Computed values

Within HSE06 (partly with r²SCAN force constants) + T-matrix, a W substitutional on C in 3C-SiC (q = +4, off-site relaxation to a geometry resembling W_i + neighboring vacancy) (remark: not checked against measurements; the defect's scattering is probably a little low; a charged defect's resonance can depend on the cell's size) is found to have a frequency of the lowest phonon-scattering resonance, sharp or broad, determined from scattering phase shifts of 2.7 THz.